Q: What does rev-vdW-DF2 give for an ordered monolayer of the thiol C6HF5S (R-SH → RS* + ½ H2, R = pentafluorophenyl) on bare Ni(111) (3.21 molecules per nm², 2 per cell) (remark: not checked against measurements; uncertain by about 0.2 μB)?
A: The coating-induced spin moment change of the ferromagnetic slab is -0.7 μB per molecule.